[r²SCAN+D3(BJ)] In2PAs (Cm), neutral As on the P site (site 1 of 2), pure-element reservoirs, 32-atom supercell: defect formation energy = -0.01 eV